| Formula | Case | Functional | Remark | Result |
|---|---|---|---|---|
| bare Ru(0001) | surface Ru atom (bonded to 9 Ru, and to C of the adsorbate; 0.1 Å above the adsorbate-free surface's top heavy atom) beside reacted Mo(C6H6)2 (split into C12H10Mo (on Ru) and 2 × H (on Ru)), coverage 0.99 per nm² | r2SCAN ΔSCF on r2SCAN+rVV10 geometries | its lab check passed, but had no case like this; other products may be lower | BE(Ru 3d5/2) relative to the Fermi edge with single-line experimental calibration 279.65 eV; Ru 3d5/2 CLS relative to the substrate component -0.34 eV; ΔBE_initial(Ru 3d5/2) vs. substrate peak -0.27 eV; final-state (screening) contribution to the Ru 3d5/2 binding energy shift from the substrate line -0.07 eV |
| single Fe adatom on a free-standing pristine 1T-TiS2 monolayer | - | rev-vdW-DF2 on r2SCAN+rVV10 geometries | not checked against measurements | penetration barrier through the sheet from the landing site 1.91 eV |